Computed values

## hexagonal Ti₃Ir₂NiGa₃ (P6̄2m), (101̄0) surface plane, 6.1 Å film
r²SCAN+rVV10 results
E_surf: 2.78 J m⁻²

## orthorhombic Pd₃Te₂ (Cmcm), (100) surface plane, 7.8 Å film
DFT-LDA results
remark: doubtful: it includes the strain energy of another functional's geometry
E_surf: 0.76 J m⁻²

## NiAgAl2 (P4/mmm), (110) surface, 8.2 Å film
DFT-LDA results
remark: doubtful: it includes the strain energy of another functional's geometry
E_surf: 1.51 J m⁻²

## Sc5S2 (C2/c), (001) surface, 12.4 Å film
HSE06 hybrid DFT results
remark: doubtful: it includes the strain energy of another functional's geometry
E_surf: 1.30 J m⁻²